MgHg5S3Te3 (space group P3m1) by DFT (r2SCAN) -> polycrystalline shear modulus in the Voigt-Reuss-Hill approximation 12.02 GPa, polycrystalline Young's modulus (Hill) 33.18 GPa, stiffness matrix element C11 62.44 GPa, stiffness matrix element C12 39.92 GPa, stiffness matrix element C13 32.75 GPa, stiffness matrix element C33 80.66 GPa
LaScCu2O4 (space group P-3m1) by SevenNet-l3i5 (machine-learned potential) -> polycrystalline shear modulus in the Voigt-Reuss-Hill approximation 23.78 GPa, polycrystalline Young's modulus (Hill) 66.32 GPa, stiffness matrix element C11 127.1 GPa, stiffness matrix element C12 65.99 GPa, stiffness matrix element C13 88.82 GPa, stiffness matrix element C33 274.4 GPa
PbVNO2 (space group P4/mmm, #123) by CHGNet 0.3.0 (machine-learned potential) -> polycrystalline shear modulus in the Voigt-Reuss-Hill approximation 70.96 GPa, polycrystalline Young's modulus (Hill) 185.9 GPa, stiffness matrix element C11 229.3 GPa, stiffness matrix element C12 119.5 GPa, stiffness matrix element C13 103.3 GPa, stiffness matrix element C33 386.4 GPa
VNiSi (space group P63/mmc, #194) by SevenNet-l3i5 (machine-learned potential) -> polycrystalline shear modulus in the Voigt-Reuss-Hill approximation 87.73 GPa, polycrystalline Young's modulus (Hill) 238.5 GPa, energy relative to the Pnma phase 61.88 meV atom⁻¹, Poisson's ratio νH in the Hill approximation 0.359, speed of sound (longitudinal, polycrystalline) 7.936 km/s, polycrystalline shear wave velocity 3.722 km/s
HfTi3MoC5 (space group R3m, #160) by PET-OMat-S (machine-learned potential) -> polycrystalline shear modulus in the Voigt-Reuss-Hill approximation 176.6 GPa, polycrystalline Young's modulus (Hill) 433.0 GPa, stiffness matrix element C11 496.2 GPa, stiffness matrix element C12 141.4 GPa, stiffness matrix element C13 156.4 GPa, stiffness matrix element C33 470.9 GPa
ZrHf2N (space group P4/nmm, #129) by PET-OMat-S (machine-learned potential) -> polycrystalline shear modulus in the Voigt-Reuss-Hill approximation 68.63 GPa, polycrystalline Young's modulus (Hill) 174.4 GPa, stiffness matrix element C11 233.7 GPa, stiffness matrix element C12 90.50 GPa, stiffness matrix element C13 94.64 GPa, stiffness matrix element C33 144.6 GPa
IrSbTe (space group Pmn21, #31) by MACE-MPA-0 (machine-learned potential) -> polycrystalline shear modulus in the Voigt-Reuss-Hill approximation 63.95 GPa, polycrystalline Young's modulus (Hill) 163.4 GPa, Poisson's ratio νH in the Hill approximation 0.278, speed of sound (longitudinal, polycrystalline) 4.469 km/s, polycrystalline shear wave velocity 2.478 km/s, θD from the mean sound velocity 287.0 K
ScInSe3 (space group R3m, #160), keeping the YInSe3 lattice by r2SCAN+D3(BJ) -> polycrystalline shear modulus in the Voigt-Reuss-Hill approximation 15.49 GPa, polycrystalline Young's modulus (Hill) 37.13 GPa, stiffness matrix element C11 69.89 GPa, stiffness matrix element C12 18.40 GPa, stiffness matrix element C13 5.12 GPa